Calculated properties

[r²SCAN on HSE06 geometries] wurtzite AlN, gallium at the aluminum position neighboring a vacant nitrogen site, charge state +2, total spin 1/2, point group approx. Cs: total spin-up minus spin-down population of the Al atoms = 0.46 electrons, total spin-up minus spin-down population of the Ga atoms = 0.22 electrons, total spin-up minus spin-down population of the N atoms = 0.32 electrons